Simulation summary

* Cu2BaGeSeS3 (P1, no. 1): r²SCAN with spin–orbit coupling (remark: The undoped crystal's own electrons and holes change the coefficient by 10 μV/K or more up to 10¹⁸ per cm³ at 900 K, and the second set's often at heavier doping and lower temperature too. Those values hang on the gap, and on giving electrons and holes the same relaxation time. r2SCAN usually makes a gap too narrow. HSE06 gives these bands a gap of 1.60 eV) undoped electrical conductivity over relaxation time along the best-conducting direction at 600 K 0.0016 ×10¹⁸ per Ω m s, undoped electrical conductivity over relaxation time along the best-conducting direction at 900 K 0.037 ×10¹⁸ per Ω m s, σ2/τ (undoped, 600 K) 0.0014 ×10¹⁸ per Ω m s, σ2/τ (undoped, 900 K) 0.032 ×10¹⁸ per Ω m s, relaxation-time-normalized conductivity at 600 K (undoped, third-highest principal value) 0.0012 ×10¹⁸ per Ω m s, relaxation-time-normalized conductivity at 900 K (undoped, third-highest principal value) 0.029 ×10¹⁸ per Ω m s